Calculated properties

Crystal, Method, Remark, Schottky barrier to the conduction band [eV], Schottky barrier to the valence band [eV]
Er3Si5 contact on Ge(110), r²SCAN with HSE06 band edges, 4f levels left out, 0.590, 0.0628